| Formula | System | Method | Remark | Result |
|---|---|---|---|---|
| isolated neutral Nb–Bi atom pair | most stable electronic state found within the spin-unrestricted approach | scalar-relativistic r2SCAN | - | net number of unpaired spins (1 Å apart) 0.00; net number of unpaired spins (1.1 Å apart) 0.00; net number of unpaired spins (1.2 Å apart) 0.00; net number of unpaired spins (1.3 Å apart) 2; net number of unpaired spins (1.4 Å apart) 2; net number of unpaired spins (1.5 Å apart) 4 |
| isolated neutral Mn–Au atom pair | most stable electronic state found within the spin-unrestricted approach | scalar-relativistic r2SCAN | - | net number of unpaired spins (0.3 Å apart) 0.00; net number of unpaired spins (0.35 Å apart) 0.00; net number of unpaired spins (0.4 Å apart) 0.00; net number of unpaired spins (0.45 Å apart) 0.00; net number of unpaired spins (0.5 Å apart) 2; net number of unpaired spins (0.7 Å apart) 2 |
| isolated neutral K–Tc atom pair | most stable electronic state found within the spin-unrestricted approach | scalar-relativistic LDA | unlike r2SCAN's | net number of unpaired spins (0.35 Å apart) 2; net number of unpaired spins (1.5 Å apart) 2; net number of unpaired spins (1.6 Å apart) 2; net number of unpaired spins (2 Å apart) 2 |
| isolated neutral Sn–Re atom pair | most stable electronic state found within the spin-unrestricted approach | scalar-relativistic MP2 | unlike r2SCAN's | net number of unpaired spins (1.6 Å apart) 1 |
| isolated neutral Ne–Pt atom pair | most stable electronic state found within the spin-unrestricted approach | scalar-relativistic CCSD(T) | unlike r2SCAN's | net number of unpaired spins (2 Å apart) 0.00 |
| isolated neutral Cl–Lu atom pair | most stable electronic state found within the spin-unrestricted approach | scalar-relativistic ωB97M-V | unlike r2SCAN's | net number of unpaired spins (1 Å apart) 2 |
| isolated neutral V–Zr atom pair | most stable electronic state found within the spin-unrestricted approach | scalar-relativistic r2SCAN | - | net number of unpaired spins (1.2 Å apart) 1; net number of unpaired spins (1.3 Å apart) 1; net number of unpaired spins (1.4 Å apart) 1; net number of unpaired spins (1.8 Å apart) 3 |
| an isolated pair of neutral Si and Ar atoms | lowest electronic state found, spin-unrestricted | scalar-relativistic CCSD(T) | unlike r2SCAN's | net number of unpaired spins (0.45 Å apart) 2; net number of unpaired spins (0.5 Å apart) 2; net number of unpaired spins (0.6 Å apart) 2; net number of unpaired spins (0.7 Å apart) 2; net number of unpaired spins (0.8 Å apart) 2 |
| isolated neutral He–Ru atom pair | most stable electronic state found within the spin-unrestricted approach | scalar-relativistic LDA | unlike r2SCAN's | net number of unpaired spins (0.125 Å apart) 0.00; net number of unpaired spins (0.15 Å apart) 0.00; net number of unpaired spins (1.8 Å apart) 2 |
| isolated neutral Cu–Zr atom pair | most stable electronic state found within the spin-unrestricted approach | scalar-relativistic CCSD(T) | unlike r2SCAN's | net number of unpaired spins (0.6 Å apart) 3 |
| an isolated pair of neutral La and W atoms | lowest electronic state found, spin-unrestricted | scalar-relativistic r2SCAN | spin-contaminated, so the true ground state's may differ | net number of unpaired spins (1.8 Å apart) 1; net number of unpaired spins (2 Å apart) 1 |
| an isolated pair of neutral Sc and Hf atoms | lowest electronic state found, spin-unrestricted | scalar-relativistic r2SCAN | - | net number of unpaired spins (1.3 Å apart) 3; net number of unpaired spins (1.4 Å apart) 3; net number of unpaired spins (1.5 Å apart) 1; net number of unpaired spins (1.6 Å apart) 1; net number of unpaired spins (1.8 Å apart) 1; net number of unpaired spins (2 Å apart) 1 |